SrCaCu2Ga2 (space group P-3m1); PBEsol; c-axis resistivity scaling figure of merit (ρ_0λ) 19.98 10⁻¹⁶ Ω m²
LaNi2Mg (space group R-3m), on the lattice of LaNi2In; PBEsol; c-axis resistivity scaling figure of merit (ρ_0λ) 23.47 10⁻¹⁶ Ω m²
LaMgPd2Zn (space group I-4m2); PBEsol; c-axis resistivity scaling figure of merit (ρ_0λ) 14.98 10⁻¹⁶ Ω m²
TiHf2C2 (space group R-3m); r2SCAN; c-axis resistivity scaling figure of merit (ρ_0λ) 24.47 10⁻¹⁶ Ω m²
RuW2Ti3 (space group P4/mmm); r2SCAN; c-axis resistivity scaling figure of merit (ρ_0λ) 12.19 10⁻¹⁶ Ω m²
InNiBa (space group P6_3/mmc); r2SCAN; c-axis resistivity scaling figure of merit (ρ_0λ) 20.79 10⁻¹⁶ Ω m²
Ga2Pd2HfLa (space group P-3m1); r2SCAN; c-axis resistivity scaling figure of merit (ρ_0λ) 17.48 10⁻¹⁶ Ω m²
Ga2CaSi2 (space group P-3m1), in the unit cell of LaGa2Si2; PBEsol; c-axis resistivity scaling figure of merit (ρ_0λ) 27.58 10⁻¹⁶ Ω m²
Al2GaZn2 (space group I4/mmm); r2SCAN; c-axis resistivity scaling figure of merit (ρ_0λ) 15.98 10⁻¹⁶ Ω m²
WRu2 (space group P63/mmc); r2SCAN; c-axis resistivity scaling figure of merit (ρ_0λ) 6.796 10⁻¹⁶ Ω m²
Li4CuSi (space group P4/mmm); PBEsol; c-axis resistivity scaling figure of merit (ρ_0λ) 48.84 10⁻¹⁶ Ω m²
ZnTi4 (space group I4/mmm); r2SCAN; c-axis resistivity scaling figure of merit (ρ_0λ) 22.11 10⁻¹⁶ Ω m²
ordered Ta2Ge0.5Si0.5 (space group I422), in the unit cell of Hf4GeSi; PBEsol; c-axis resistivity scaling figure of merit (ρ_0λ) 13.92 10⁻¹⁶ Ω m²
Ga3MgCa (space group I-4m2); r2SCAN; c-axis resistivity scaling figure of merit (ρ_0λ) 32.81 10⁻¹⁶ Ω m²
V2LaSi2C (space group P4/mmm), in the unit cell of LaMo2Si2C; r2SCAN; c-axis resistivity scaling figure of merit (ρ_0λ) 31.66 10⁻¹⁶ Ω m²
Al2Pt3Sr (space group P6/mmm), in the unit cell of LaPt3Al2; PBEsol; c-axis resistivity scaling figure of merit (ρ_0λ) 7.363 10⁻¹⁶ Ω m²